{"formula": "Ti4O", "sg": "Pm-3m", "xc": "GGA-PBEsol", "Poisson's ratio from the Hill-averaged bulk and shear moduli": 0.272, "polycrystalline longitudinal elastic wave velocity v_l [km/s]": 7.502, "shear sound speed (polycrystalline) [km/s]": 4.198, "elastic Debye temperature θ_D [K]": 579.0}
{"formula": "NaIrF6", "sg": "R-3", "xc": "GGA-PBEsol", "remark": "doubtful: two programs disagree under PBEsol", "Poisson's ratio from the Hill-averaged bulk and shear moduli": 0.071, "polycrystalline longitudinal elastic wave velocity v_l [km/s]": 1.676, "elastic Debye temperature θ_D [K]": 145.8}
{"formula": "AgNi4Sn", "sg": "F-43m", "xc": "r²SCAN", "Poisson's ratio from the Hill-averaged bulk and shear moduli": 0.382, "polycrystalline longitudinal elastic wave velocity v_l [km/s]": 4.739, "shear sound speed (polycrystalline) [km/s]": 2.070, "elastic Debye temperature θ_D [K]": 295.2}
{"formula": "MnNi5Sn2N2", "sg": "I4/mmm", "xc": "GGA-PBEsol", "Poisson's ratio from the Hill-averaged bulk and shear moduli": 0.354, "polycrystalline longitudinal elastic wave velocity v_l [km/s]": 5.585, "shear sound speed (polycrystalline) [km/s]": 2.656, "elastic Debye temperature θ_D [K]": 394.2}
{"formula": "BaCaPt2N2", "sg": "P-4m2", "xc": "GGA-PBEsol", "Poisson's ratio from the Hill-averaged bulk and shear moduli": 0.305, "polycrystalline longitudinal elastic wave velocity v_l [km/s]": 4.446, "shear sound speed (polycrystalline) [km/s]": 2.354, "elastic Debye temperature θ_D [K]": 297.2}
{"formula": "TlPN2", "sg": "Fd-3m", "xc": "GGA-PBEsol", "Poisson's ratio from the Hill-averaged bulk and shear moduli": 0.269, "polycrystalline longitudinal elastic wave velocity v_l [km/s]": 6.203, "shear sound speed (polycrystalline) [km/s]": 3.486, "elastic Debye temperature θ_D [K]": 489.9}
{"formula": "HfRuRhGa", "sg": "F-43m", "xc": "HSE", "Poisson's ratio from the Hill-averaged bulk and shear moduli": 0.271, "polycrystalline longitudinal elastic wave velocity v_l [km/s]": 5.500, "shear sound speed (polycrystalline) [km/s]": 3.083, "elastic Debye temperature θ_D [K]": 413.5}
{"formula": "Ru2RhAl", "sg": "P2/m", "xc": "GGA-PBEsol", "Poisson's ratio from the Hill-averaged bulk and shear moduli": 0.321, "polycrystalline longitudinal elastic wave velocity v_l [km/s]": 6.322, "shear sound speed (polycrystalline) [km/s]": 3.248, "elastic Debye temperature θ_D [K]": 454.9}
{"formula": "WTiSi2", "sg": "Imm2", "xc": "GGA-PBEsol", "Poisson's ratio from the Hill-averaged bulk and shear moduli": 0.310, "polycrystalline longitudinal elastic wave velocity v_l [km/s]": 5.959, "shear sound speed (polycrystalline) [km/s]": 3.125, "elastic Debye temperature θ_D [K]": 427.5}
{"formula": "Ag3PSe4", "sg": "P-43m", "xc": "AM05", "Poisson's ratio from the Hill-averaged bulk and shear moduli": 0.413, "polycrystalline longitudinal elastic wave velocity v_l [km/s]": 3.436, "shear sound speed (polycrystalline) [km/s]": 1.320, "elastic Debye temperature θ_D [K]": 151.9}
{"formula": "Sc3PtO", "sg": "Pm-3m", "xc": "vdW-DF3-opt2", "Poisson's ratio from the Hill-averaged bulk and shear moduli": 0.336, "polycrystalline longitudinal elastic wave velocity v_l [km/s]": 5.310, "shear sound speed (polycrystalline) [km/s]": 2.640, "elastic Debye temperature θ_D [K]": 351.1}
{"formula": "Nb3Co", "sg": "Pm-3n", "xc": "GGA-PBEsol", "Poisson's ratio from the Hill-averaged bulk and shear moduli": 0.314, "polycrystalline longitudinal elastic wave velocity v_l [km/s]": 6.050, "shear sound speed (polycrystalline) [km/s]": 3.149, "elastic Debye temperature θ_D [K]": 418.0}
{"formula": "Ba3MgO", "sg": "Pm-3m", "xc": "LDA", "Poisson's ratio from the Hill-averaged bulk and shear moduli": 0.336, "polycrystalline longitudinal elastic wave velocity v_l [km/s]": 3.401, "shear sound speed (polycrystalline) [km/s]": 1.691, "elastic Debye temperature θ_D [K]": 178.6}
{"formula": "Mg2Pt6C", "sg": "Fm-3m", "xc": "GGA-PBEsol", "Poisson's ratio from the Hill-averaged bulk and shear moduli": 0.341, "polycrystalline longitudinal elastic wave velocity v_l [km/s]": 4.508, "shear sound speed (polycrystalline) [km/s]": 2.212, "elastic Debye temperature θ_D [K]": 304.2}
{"formula": "rock-salt hafnium carbide", "sg": "Fm-3m", "xc": "r²SCAN", "Poisson's ratio from the Hill-averaged bulk and shear moduli": 0.191, "polycrystalline longitudinal elastic wave velocity v_l [km/s]": 6.374, "shear sound speed (polycrystalline) [km/s]": 3.940, "elastic Debye temperature θ_D [K]": 558.4, "experiment": "Poisson's ratio = 0.166 (NaCl type, 298 K, sample density 11.94 g/cm3, not fully dense), Debye temperature = 549 K (calorimetric, per gram-atom of alloy, low-temperature heat capacity)"}
{"formula": "NbRuIrMo", "sg": "Pmmm", "xc": "GGA-PBEsol", "Poisson's ratio from the Hill-averaged bulk and shear moduli": 0.320, "polycrystalline longitudinal elastic wave velocity v_l [km/s]": 5.806, "shear sound speed (polycrystalline) [km/s]": 2.985, "elastic Debye temperature θ_D [K]": 404.0}
{"formula": "Sr3CaSO3", "sg": "Pm-3m", "xc": "MACE-MPA-0 (machine-learned potential)", "Poisson's ratio from the Hill-averaged bulk and shear moduli": 0.209, "polycrystalline longitudinal elastic wave velocity v_l [km/s]": 5.715, "shear sound speed (polycrystalline) [km/s]": 3.468, "elastic Debye temperature θ_D [K]": 421.6}
{"formula": "BaLaCu2As2", "sg": "P-3m1", "xc": "GGA-PBEsol", "Poisson's ratio from the Hill-averaged bulk and shear moduli": 0.251, "polycrystalline longitudinal elastic wave velocity v_l [km/s]": 4.460, "shear sound speed (polycrystalline) [km/s]": 2.572, "elastic Debye temperature θ_D [K]": 301.6}
{"formula": "La3AlS", "sg": "Pm-3m", "xc": "LDA", "Poisson's ratio from the Hill-averaged bulk and shear moduli": 0.299, "polycrystalline longitudinal elastic wave velocity v_l [km/s]": 4.369, "shear sound speed (polycrystalline) [km/s]": 2.339, "elastic Debye temperature θ_D [K]": 247.5}
{"formula": "AgAu2Al", "sg": "Cm", "xc": "GGA-PBEsol", "remark": "doubtful: it relaxed to a cell whose proportions differ from the given one's by over 8%", "Poisson's ratio from the Hill-averaged bulk and shear moduli": 0.389, "polycrystalline longitudinal elastic wave velocity v_l [km/s]": 3.741, "shear sound speed (polycrystalline) [km/s]": 1.596, "elastic Debye temperature θ_D [K]": 211.7}
{"formula": "Cu6Zn2N", "sg": "Fm-3m", "xc": "GGA-PBEsol", "Poisson's ratio from the Hill-averaged bulk and shear moduli": 0.378, "polycrystalline longitudinal elastic wave velocity v_l [km/s]": 4.965, "shear sound speed (polycrystalline) [km/s]": 2.203, "elastic Debye temperature θ_D [K]": 327.9}
{"formula": "MgY3O", "sg": "Pm-3m", "xc": "r²SCAN", "Poisson's ratio from the Hill-averaged bulk and shear moduli": 0.211, "polycrystalline longitudinal elastic wave velocity v_l [km/s]": 5.664, "shear sound speed (polycrystalline) [km/s]": 3.429, "elastic Debye temperature θ_D [K]": 399.1}
{"formula": "rock-salt RbH", "sg": "Fm-3m", "xc": "GGA-PBEsol", "Poisson's ratio from the Hill-averaged bulk and shear moduli": 0.206, "polycrystalline longitudinal elastic wave velocity v_l [km/s]": 2.991, "shear sound speed (polycrystalline) [km/s]": 1.819, "elastic Debye temperature θ_D [K]": 201.9}
{"formula": "Ti3TaO", "sg": "Pm-3m", "xc": "vdW-DF-cx", "Poisson's ratio from the Hill-averaged bulk and shear moduli": 0.326, "polycrystalline longitudinal elastic wave velocity v_l [km/s]": 5.916, "shear sound speed (polycrystalline) [km/s]": 3.006, "elastic Debye temperature θ_D [K]": 414.3}